Computed values

| Formula | Symmetry | Theory | Remark | E_mix (ref. CaSnO3 and CaSiO3, both Cmcm) [meV atom⁻¹] |
|---|---|---|---|---|
| Ca2SnSiO6 | C2/m | LDA | doubtful: it includes the strain energy of another functional's geometry | 46.53 |